Simulation summary

Formula  System  Functional  Remark  Stable charge with the Fermi level at the VBM of β-Ga2O3 [e]  Stable charge with the Fermi level at the CBM of β-Ga2O3 [e]
interstitial O near the β-Ga2O3(-201)/a-Al2O3 interface  4.2 Å into the β-Ga2O3 from interface 1, bonded to 2 O at charge +2, bonded to 3 Ga at charge -2  HISS  one site in one model; shallow levels aren't counted; its depth differs with its charge  2  -2